Calculated properties

ScAgTe2 (P-421m), (101) face, film thickness 15.1 Å
functional: DFT (r2SCAN)
valence band maximum below the vacuum level: 5.25 eV

Cs3BAs2 (C2/c), (110) face, film thickness 13.5 Å
functional: DFT (PBEsol)
valence band maximum below the vacuum level: 2.60 eV

CdHg2ZnS4 (P3m1), (11-20) face, film thickness 6.1 Å
functional: DFT (r2SCAN)
valence band maximum below the vacuum level: 6.12 eV

La2LuScO6 (P-6m2), (11-20) face, film thickness 5.6 Å
functional: HISS
valence band maximum below the vacuum level: 5.66 eV

BeZnSe2 (Pmn21), (010) face, film thickness 7.6 Å
functional: DFT (LDA)
valence band maximum below the vacuum level: 5.88 eV

Bi2S2Te (R-3m), atomically thin sheet, 3L
functional: rVV10
valence band maximum below the vacuum level: 6.19 eV

AlBN2 (Pc), (010) face, film thickness 5.6 Å
functional: HISS
valence band maximum below the vacuum level: 6.12 eV

WSSe (Pnma), atomically thin sheet, 3L
functional: rVV10
valence band maximum below the vacuum level: 5.13 eV

Fr2NiCl6 (Fm-3m), (110) face, film thickness 10.9 Å
functional: r2SCAN+rVV10
valence band maximum below the vacuum level: 6.91 eV

MgZn3Te4, (11-20) film, about 11 Å thick, with Se for the outermost Te
functional: DFT (PBEsol)
valence band maximum below the vacuum level: 5.40 eV

LuBiO4 (P2/c), (001) surface, 10.8 Å film
functional: DFT (r2SCAN)
valence band maximum below the vacuum level: 7.56 eV

RbHgBr3 (C2/m), (001) face, film thickness 5.1 Å
functional: hybrid DFT (HSE06)
valence band maximum below the vacuum level: 7.45 eV

FrVTe2 (C2/c), (001) surface, 8.5 Å film
functional: r2SCAN+D3(BJ)
valence band maximum below the vacuum level: 4.19 eV

Cs4IrO4 (C2/m), (010) face, film thickness 13.3 Å
functional: DFT (r2SCAN)
valence band maximum below the vacuum level: 2.85 eV

BiSbSeTe2 (R-3m), atomically thin sheet, 1L
functional: HISS+SOC
remark: doubtful
valence band maximum below the vacuum level: 5.53 eV

Sb2SSeTe, neutral Se-on-S antisite defect (site 2 of 2) in a sheet, periodic cell with 20 atoms
functional: DFT (r2SCAN)
valence band maximum below the vacuum level: 5.15 eV

Pb2Cd2SnSe5 (R-3m), (11-20) surface, 8.4 Å film
functional: DFT (r2SCAN)
valence band maximum below the vacuum level: 4.81 eV

BaAu3Bi3 (P63/m), (0001) face, film thickness 7.2 Å
functional: DFT (r2SCAN)
valence band maximum below the vacuum level: 3.87 eV

Zn5S2SeTe2 (Cm), (010) face, film thickness 8.1 Å
functional: hybrid DFT (HSE06)
valence band maximum below the vacuum level: 6.20 eV

NaBeSb (P63/mmc), (11-20) surface, 4.1 Å film
functional: hybrid DFT (HSE06)
valence band maximum below the vacuum level: 4.71 eV

copper indium telluride (Pmn21), (100) face, film thickness 11.0 Å
functional: DFT (LDA)
valence band maximum below the vacuum level: 4.79 eV

Cd2HgSSe2 (I-4m2), (100) face, film thickness 6.4 Å
functional: TASK
valence band maximum below the vacuum level: 5.68 eV

MgCdTe2 (C2/m), (010) face, film thickness 8.4 Å
functional: MS-B86bl
valence band maximum below the vacuum level: 4.76 eV

Pd3V2S8 (P-3m1), atomically thin sheet, 3L
functional: mBEEF
valence band maximum below the vacuum level: 7.19 eV

titanium dibromide (C2/m), atomically thin sheet, 2L
functional: r2SCAN+D3(BJ)
valence band maximum below the vacuum level: 4.50 eV

antimony phosphide (R3m), atomically thin sheet, 1L
functional: HISS
remark: doubtful
valence band maximum below the vacuum level: 5.95 eV

InAlP2 (I-42d), (110) surface, 6.0 Å film
functional: DFT (PBEsol)
valence band maximum below the vacuum level: 5.53 eV

MgSn3O4, neutral Sn monovacancy (site 1 of 2) in a sheet, periodic cell with 32 atoms
functional: hybrid DFT (HSE06)
remark: doubtful
valence band maximum below the vacuum level: 5.27 eV

Mg3V2O8 (R-3m), (0001) surface, 9.1 Å film
functional: MS2
valence band maximum below the vacuum level: 7.06 eV

Mg2PbF6 (P-31m), (10-11) face, film thickness 10.3 Å
functional: DFT (r2SCAN)
valence band maximum below the vacuum level: 7.77 eV

CsRbPdS2 (Imm2), (100) face, film thickness 11.0 Å
functional: HSE03
valence band maximum below the vacuum level: 2.52 eV

In3GaTe3Se, atomically thin sheet
functional: hybrid DFT (HSE06)
remark: doubtful
valence band maximum below the vacuum level: 5.84 eV